{"formula": "OH-terminated α-cristobalite SiO2(101) with 4.9 single Si-OH groups per nm²", "case": "band of the Hf-C stretch of CH3 bonded to Hf (mixed with the Hf-O stretch of O bonded to C and Hf; one mode per cell) at the reacting site after the step O-H* + Hf(MeCp)2Me(OMe) → O-Hf(MeCp)Me(OMe)* + MeCpH, in-plane cell area of 1.6 nm²", "xc": "r2SCAN+rVV10", "remark": "not checked against measurements; the product may have lower forms", "infrared intensity I⊥ (per cell, field perpendicular to the surface plane) [km/mol]": 0.2}
{"formula": "β-Si3N4(0001) with 6.0 NH2/nm² and 6.0 NH/nm²", "case": "band of the rock of CH3 bonded to C (the lower in wavenumber of 2 such; 2 modes per cell) at the reacting site after the step N-H* + Hf(MeCp)2Me(OMe) → N-Hf(MeCp)2(OMe)* + CH4, in-plane cell area of 1.5 nm²", "xc": "DFT-PBEsol", "remark": "not checked against measurements; the product may have lower forms; rough, from few k-points", "per-cell infrared absorption intensity summed over x and y in the surface plane [km/mol]": 4.4}